r2SCAN gives Mg3PdZn2 [P4/mmm] a calculated E$_g$ of 0.00 eV.